Computed values

Task: estimate the a dielectric-dependent hybrid + spin-orbit coupling result for the β-Al₀.₅Ga₁.₅O₃/β-Al₁.₅In₀.₂₅Ga₀.₂₅O₃ heterojunction, coherently strained to (001)-oriented β-Al₀.₅Ga₁.₅O₃ (remark: this method failed a lab check: barrier for holes).
Answer: valence band step from β-Al₁.₅In₀.₂₅Ga₀.₂₅O₃ to β-Al₀.₅Ga₁.₅O₃ 0.289 eV

Task: estimate the r2SCAN+rVV10 result for the NiSi(111)/CdZnTe₂(100) [zincblende (110)] interface (remark: this method failed a lab check: work of separation).
Answer: separation work 1.35 J m⁻²

Task: estimate the r2SCAN+rVV10 with HSE06 band edges result for a film of Ti(0001) on RbCl(100) (remark: this method failed a lab check: a barrier's change between two metals on one substrate).
Answer: electron Schottky barrier 0.44 eV and hole Schottky barrier 5.85 eV

Q: What does r2SCAN with HSE06 band edges give for the HfNi₂Ga–6H-SiC(0001) interface (remark: this method failed its lab check)?
A: The electron Schottky barrier is 0.82 eV and the hole Schottky barrier is 2.09 eV.

Q: What does r2SCAN+rVV10 give for Mo(110) on KBr(001) (rock salt structure) (remark: this method failed a lab check: a work of adhesion's change between two substrates)?
A: The ideal work of separation (W_sep) is 0.47 J m⁻², the effective work of adhesion min(W_sep, 2γ_metal) is 0.47 J m⁻² and the wetting angle is 149 °.

Task: estimate the r2SCAN with HSE06 band edges result for amorphous Al₂O₃ with a crystalline MoNbN₂ overlayer, interfacial oxygen 4.5 nm⁻² (remark: a learned potential made the glass; doubtful).
Answer: hole Schottky barrier 2.944 eV

Task: estimate the r2SCAN+rVV10 with HSE06 band edges result for a film of YIr₂(110) on trigonal SiO₂(101̄0) (remark: this method failed a lab check: a barrier's change between two metals on one substrate).
Answer: electron Schottky barrier 3.61 eV and hole Schottky barrier 4.26 eV

Q: What does r2SCAN+rVV10 give for the CuBr(110)/SrAgP(101̄0) interface?
A: The separation work is 0.90 J m⁻², the shortest film–substrate distance is 2.22 Å and the interface dipole is 1.14 eV.

Q: What does r2SCAN+rVV10 give for Fm-3m CsF(100) on Cmcm Sr3Sn2O7(100)?
A: The separation work is 0.91 J m⁻², the shortest film–substrate distance is 2.51 Å and the interface dipole is -1.33 eV.

Q: What does r2SCAN+rVV10 give for the rhombohedral Ga₂O₃(0001)/Ti(0001) interface, which rearranged (remark: carriers leaked into the film; an idealized interface; this method failed its lab check)?
A: The high-frequency (clamped-ion) inverse interface capacitance is -0.1 m²/F and the EOT increase with ions held fixed is 0.0 Å.

Task: estimate the r2SCAN+rVV10 result for the ML ZrS₃/CoSi₂(110) interface.
Answer: work of adhesion W_adh for rigid separation 1.014 J m⁻², monolayer–substrate separation 2.597 Å, work function Φ of the contact 5.052 eV and vacuum level shift on adding the 2D layer -0.271 eV

Task: estimate the r2SCAN+rVV10 result for Pm-3m TmIn3(110) on Pnma SrHfO3(001).
Answer: shortest film–substrate distance 2.08 Å and interface dipole 0.85 eV

Q: What does a dielectric-dependent hybrid + spin-orbit coupling give for β-Al1.5In0.25Ga0.25O3/β-Al0.75Ga1.25O3 on β-Ga2O3(010)?
A: The conduction band step from β-Al₁.₅In₀.₂₅Ga₀.₂₅O₃ to β-Al₀.₇₅Ga₁.₂₅O₃ is -0.198 eV, the computed band gap of β-Al₁.₅In₀.₂₅Ga₀.₂₅O₃ is 6.176 eV and the computed band gap of β-Al₀.₇₅Ga₁.₂₅O₃ is 5.781 eV.

Task: estimate the a dielectric-dependent hybrid + spin-orbit coupling result for the La₀.₅Bi₀.₅LuO₃/BaZr₀.₅Sn₀.₅O₃ heterojunction, coherently strained to (001)-oriented LaLuO₃.
Answer: valence band step from BaZr₀.₅Sn₀.₅O₃ to La₀.₅Bi₀.₅LuO₃ 1.156 eV, computed band gap of La₀.₅Bi₀.₅LuO₃ 3.992 eV and computed band gap of BaZr₀.₅Sn₀.₅O₃ 6.369 eV

Q: What does r2SCAN give for crystalline ScTiN2 on amorphous HfO2 with 7 O/nm² between them (remark: a learned potential made the glass; this method failed its lab check)?
A: The effective work function is 3.527 eV.

Q: What does r2SCAN with HSE06 band edges give for amorphous HfO₂ with an AlCa overlayer (remark: a learned potential made the glass; doubtful)?
A: The hole Schottky barrier is 4.695 eV.